Task: estimate the r²SCAN+rVV10 result for a C atom (in C9H24N3Zr; bonded to 2 H, N and C; one of 3 alike) of the adsorbed product of the step O-H* + Zr(NEtMe)4 → O-Zr(NEtMe)3* + HNEtMe on α-cristobalite SiO2(101) with 4.9 single silanols per nm² (coverage 0.61 per nm²) (remark: the product may have lower forms).
Answer: C-H bond distance 1.10 Å, C-N bond distance 1.45 Å, internuclear distance of the carbon-carbon bond 1.52 Å and height along the surface normal, measured from the adsorbate-free slab's topmost heavy atom 2.6 Å